- HfO2/SiO2 on Si(001), O atom (bonded to 2 Si at 1.60 to 1.65 Å with an angle of 154°; 2.5 Å from the defect's centre; at the Si/SiO2 interface at the channel's upper face) at interstitial H (charge +1; 0.9 Å into the Si from the Si/SiO2 interface at the channel's upper face) in a stack: r²SCAN ΔSCF on HSE06 geometries (remark: atoms' shifts narrowly missed their lab check; one small model of the interface) core-level O 1s binding-energy shift (relative to the mean line inside the amorphous SiO2 on the channel's upper face without the defect) -0.09 eV
- orthorhombic-phase (100) Hf₀.₅Zr₀.₅O₂ on top of a-Al₂O₃, O atom (bonded to 3 Al at 1.78 to 1.83 Å; 2.6 Å from the defect's centre; 2.3 Å into the amorphous Al2O3 from the interface) at an O vacancy (charge 0; at the interface) in a stack: r²SCAN ΔSCF on HSE06 geometries (remark: atoms' shifts narrowly missed their lab check; one small model of the interface; the alloy is an ordered stand-in) core-level O 1s binding-energy shift (relative to the same atom without the defect) -0.02 eV
- monoclinic-phase (001) HfO₂ on top of a-SiO₂, O atom (bonded to 3 Hf at 2.02 to 2.22 Å; 2.2 Å from the defect's centre; 3.1 Å into the monoclinic HfO2 from the interface) at an O vacancy (charge +2; 2.5 Å into the monoclinic HfO2 from the interface) in a stack: PBEsol ΔSCF on HSE06 geometries (remark: atoms' shifts narrowly missed their lab check; one small model of the interface) core-level O 1s binding-energy shift (relative to the same atom without the defect) 0.84 eV, initial-state part of the O 1s shift (relative to the same atom without the defect) 0.88 eV, final-state (screening) part of the O 1s shift (relative to the same atom without the defect) -0.04 eV
- 4H-silicon carbide, native carbon interstitial complexed with interstitial oxygen, 4H polytype, charge -2, on the C site with 4 Si at 1.88 to 1.90 Å, atom: O with 1 C at 1.44 Å and 3 Si at 1.86 to 2.01 Å, part of the defect: r²SCAN ΔSCF (remark: such values missed their lab check) core-level O 1s binding-energy shift (relative to O on C's site at charge +2) -3.83 eV, initial-state part of the O 1s shift (relative to O on C's site at charge +2) -4.38 eV, final-state (screening) part of the O 1s shift (relative to O on C's site at charge +2) 0.55 eV
- Ga-Zn-O in the amorphous phase (Ga:Zn at. ratio 5:1), O atom (neighbours Ga at 1.87 Å (which has 4 O), Ga at 1.90 Å (5 O), Ga at 1.92 Å (4 O); 2.57 Å from the defect) at interstitial H (charge -1; as H on metal; nearest metals Ga at 1.7 Å, Zn at 1.7 Å, Ga at 3.0 Å, Ga at 3.1 Å and Ga at 3.2 Å): HSE06 ΔSCF on r²SCAN geometries (remark: not checked against measurements; a learned potential made the glass; usually not the lowest form at this charge; includes a lasting rearrangement of the glass; without the cell's charged background, about 0.2 eV higher per unit of positive charge) core-level O 1s binding-energy shift (relative to its element's mean in the defect-free film) -0.06 eV
- a-HfO₂ between two Ti₃AlC(001) contacts, O atom (bonded to 1 Ti at 1.95 Å and 3 Hf at 2.03 to 2.70 Å; 2.8 Å from the defect's centre; 1.9 Å into the amorphous HfO2 from the electrode's outer plane) at interstitial N (0.3 Å outside the electrode's outer plane) in a stack: r²SCAN ΔSCF (remark: atoms' shifts narrowly missed their lab check; one small model of the interface; the stack's own moments are left out; the shift's zero is unsure by a few tenths of an eV) core-level O 1s binding-energy shift (relative to the mean line 3 to 5.5 Å from the metal in the amorphous HfO2 without the defect) -0.23 eV
- non-crystalline In–Ga–Zn oxide with [In]:[Ga]:[Zn] = 3:1:1, O atom (neighbours Ga at 1.98 Å (which has 4 O), In at 2.05 Å (4 O), In at 2.06 Å (5 O), Zn at 2.11 Å (4 O); 1.87 Å from the defect) at an O vacancy (charge +2; the missing O was bonded to 3 In and 1 Zn; nearest metals Zn at 2.1 Å, In at 2.3 Å, In at 2.4 Å, In at 2.6 Å and Ga at 3.8 Å): r²SCAN ΔSCF (remark: not checked against measurements; a learned potential made the glass; without the cell's charged background, about 0.2 eV higher per unit of positive charge) core-level O 1s binding-energy shift (relative to its element's mean in the defect-free film) 1.48 eV
- amorphous In₃GaZn₂O₈ with an amorphous Al₂O₃ overlayer, O atom (bonded to 1 Ga at 1.84 Å and 2 In at 2.15 to 2.18 Å; 5.1 Å from the defect's centre; 1.3 Å into the amorphous In3GaZn2O8 from the interface) at an O vacancy (charge 0; 1.1 Å into the amorphous In3GaZn2O8 from the interface) in a stack: PBEsol ΔSCF on HSE06 geometries (remark: atoms' shifts narrowly missed their lab check; one small model of the interface; includes a wider rearrangement of the stack; atoms move off their sites) core-level O 1s binding-energy shift (relative to the same atom without the defect) -0.02 eV, initial-state part of the O 1s shift (relative to the same atom without the defect) -0.07 eV, final-state (screening) part of the O 1s shift (relative to the same atom without the defect) 0.05 eV
- HfO₂/SiO₂ on s-Si₀.₇₅Ge₀.₂₅(001) (pseudomorphic to Si), O atom (bonded to 2 Si at 1.66 to 1.67 Å with an angle of 164°; 2.7 Å from the defect's centre; 2.8 Å into the amorphous SiO2 from the Si0.75Ge0.25/SiO2 interface at the channel's lower face) at interstitial H (charge +1; 2.8 Å into the amorphous SiO2 from the SiO2/HfO2 interface nearest the channel's lower face) in a stack: r²SCAN ΔSCF on HSE06 geometries (remark: atoms' shifts narrowly missed their lab check; one small model of the interface; the alloy is an ordered stand-in) core-level O 1s binding-energy shift (relative to the same atom without the defect) 0.42 eV
- (001)-oriented monoclinic HfO₂ after surface hydroxylation (7.6 × 10¹⁴ OH/cm² in bridging sites), O atom (in CHO2; bonded to C, and to Hf of the surface) of reacted HCOOH (split into CHO2 (on Hf) and H (on O)), coverage 0.95 per nm²: HSE06 ΔSCF on r²SCAN+rVV10 geometries (remark: not checked against measurements; other products may be lower) core-level O 1s binding-energy shift (relative to O bonded to C in gaseous HCOOH) -1.83 eV
- SiO2 on Si(001) under 1.5% biaxial compression, O atom (bonded to 2 Si at 1.65 to 1.68 Å with an angle of 137°; 2.9 Å from the defect's centre; 0.5 Å into the Si from the interface) at a Si vacancy (charge 0; 2.1 Å into the Si from the interface) in a stack: r²SCAN ΔSCF on HSE06 geometries (remark: atoms' shifts narrowly missed their lab check; one small model of the interface) core-level O 1s binding-energy shift (relative to the same atom without the defect) -0.24 eV
- Ga-Zn-O in the amorphous phase (Ga:Zn at. ratio 1:1), O atom (neighbours Ga at 1.84 Å (which has 3 O), Ga at 1.90 Å (4 O), Zn at 1.96 Å (4 O); 2.84 Å from the defect) at an O vacancy holding one H (charge +1; as H on metal; the missing O was bonded to 1 Ga and 3 Zn; nearest metals Ga at 1.9 Å, Zn at 2.1 Å, Zn at 2.7 Å, Ga at 2.8 Å and Zn at 3.1 Å): r²SCAN ΔSCF (remark: not checked against measurements; a learned potential made the glass; without the cell's charged background, about 0.2 eV higher per unit of positive charge) core-level O 1s binding-energy shift (relative to its element's mean in the defect-free film) 0.17 eV